Computed values

At<sub>3</sub>Ba<sub>4</sub>ClH<sub>4</sub> (space group I4mm, tetragonal)
functional: HSE06 hybrid DFT
remark: doubtful: it includes the strain energy of another functional's geometry
energy relative to the composition-weighted average of BaHAt and BaHCl in their P4/nmm forms: 20.39 meV atom⁻¹